Calculated properties

crystal & symmetry & system & method & remark & result & experimental value \\
\hline
Au$_{3}$Pd overlayer on the Ir(111) substrate at 150 °C & - & - & RPBE adsorption energies and vibrations in a desorption rate by detailed balance & - & adsorbate desorption temperature 186 K & - \\
CoAuO$_{2}$ & R-3m & - & r2SCAN meta-GGA & - & shear elastic modulus 74 GPa; tensile modulus 199 GPa & - \\
threefold vacancy beside Nb and Sr in HfO2 at Δμ(O) = −1 eV & - & - & HSE06 hybrid DFT & - & thermal trap depth of the first electron 2.49 eV; optical ionization energy of the first trapped electron 3.50 eV; correlation energy (U) 0.714 eV; E$_{bind}$ 2.06 eV & - \\
TiO$_{2}$-II & - & element: Ti & PBEsol+U+V & - & average U value from linear response theory 6.21 eV; average intersite interaction V with the ligands from linear-response theory 1.32 eV; d-orbital contribution to the valence band maximum from PBEsol+U+V 4 % & - \\
WSe2, doped with 10^20 cm⁻³ Nb, grown at 1100 °C with anion share 0.75 & - & - & our DFT code (r²SCAN) & - & common logarithm of the number of holes per cubic centimeter 20.00; log₁₀ solid solubility (cm⁻³) 21.08; supersaturation Δμ -0.670 eV & - \\
spinel MgRh$_{2}$O$_{4}$ & Fd-3m & (331) facet & r²SCAN+rVV10 & may be polar & surface energy 2.34 J m⁻² & - \\
SrLa$_{2}$Ir$_{3}$Sn$_{3}$ & Amm2 & (001) facet & DFT (PBE) & - & surface energy 0.92 J m⁻² & - \\
C$_{11}$H$_{9}$O$_{10}$ & R3 & - & r2SCAN meta-GGA & - & formation energy from the elements -0.74 eV/atom & - \\
ZnTe with a ZnSe content of 11%, doped with 10^20.35 Li atoms/cm³ and 10^20.2 Al atoms/cm³, after growth at 1000 °C with anion share 0.8 & - & - & VASP (PBEsol) & - & common logarithm of the number of holes per cubic centimeter 19.79; acceptor ionization energy 0.0488 eV; log₁₀ solid solubility (cm⁻³) 21.12; supersaturation Δμ -0.216 eV & - \\
cation-first InP-on-InAs heterojunction at a strain of −2% & - & - & HSE06 with PBE spin-orbit shift and PBE potential alignment & positive if it keeps its carrier in the second material & valence band edge offset 0.396 eV; CBM offset 0.536 eV & - \\
Chevrel-phase CuMo$_{3}$S$_{4}$ & P-1 & - & r2SCAN meta-GGA & - & calculated bandgap 0.00 eV & - \\
PtSi51 & P1 & (01-1) surface & r2SCAN meta-GGA & - & surface energy 1.60 J m⁻² & - \\
Lu$_{2}$Be$_{2}$SiO$_{7}$ & P-42$_{1}$m & - & r2SCAN meta-GGA & - & crystallographic density D$_{x}$ 6.92 g cm⁻³; energy above the lowest-energy combination of other phases -2 meV per atom; atomization energy per atom 6.81 eV/atom & - \\
lime (CaO) & - & - & HSE06 hybrid DFT & - & calculated bandgap 5.31 eV & band gap = 7.0 eV \\
NbSiS & Immm & - & DFT (PBE) & - & magnetic moment 0.00 μ_B/atom & - \\
Ga-doped Ge with a doping level of 10^20.21 cm⁻³ and a growth temperature of 800 °C & - & - & HSE (25% exact exchange in Si, 33% in Ge) defect energies with mass action & an upper limit & log10(compensating charge concentration [cm^-3]) 12 & - \\
NbIrGe & Pnma & - & r2SCAN meta-GGA & - & crystallographic density D$_{x}$ 12.71 g cm⁻³; energy above the lowest-energy combination of other phases 138 meV per atom; atomization energy per atom 6.40 eV/atom; density of states at the Fermi energy 0.20 per eV per atom & - \\
SiO$_{2}$(0.5 nm)/HfO$_{2}$(3 nm)/WC structure whose capping and contact planes respectively contain 2 Y and 2 Ta & - & - & PBEsol rigid separation & - & work per unit area to separate the interface into two free surfaces 5.48 J m⁻² & - \\
BeNiF$_{6}$ & P-1 & - & r2SCAN meta-GGA & - & cell volume per atom 10.9 Å^3/atom & - \\
rock-salt ThN & Fm-3m & (311) surface & r²SCAN+rVV10 & - & electron work function 2.69 eV & ThN (Fm-3m): work function = 3.1 eV \\
RaNiSi & Pnma & (103) facet, spin-restricted & r2SCAN meta-GGA & - & electron work function 3.02 eV & - \\
KAs$_{2}$F$_{7}$ & P2$_{1}$/c & - & r²SCAN+rVV10 & - & cell volume per atom 15.4 Å^3/atom & - \\
BiSCl & P-3m1 & - & r²SCAN+rVV10 & - & crystallographic density D$_{x}$ 5.46 g cm⁻³; energy above the lowest-energy combination of other phases 54 meV per atom; atomization energy per atom 3.09 eV/atom & BiSCl (Pnma): density = 6.04 g/cm³ (298 K, X-ray) \\
Ba$_{2}$Se$_{2}$S & Cc & - & r²SCAN+rVV10 & - & formation energy from the elements -1.89 eV/atom & - \\